Simulation summary

formula, space group, case, functional, remark, Se 3d core-level binding energy shift relative to substitutional Se on the S site in charge state 0 [eV]
2H-MoS2, P63/mmc, "Se on S's site next to Ti on Mo's site, 2H polytype, at the measured lattice, charge -2, atom: Se with 1 Ti at 2.52 Å, 2 Mo at 2.52 Å and 7 S at 3.18 to 3.22 Å, part of the defect", HSE06 ΔSCF on r²SCAN geometries, "such values missed their lab check, which had only other elements", -1.31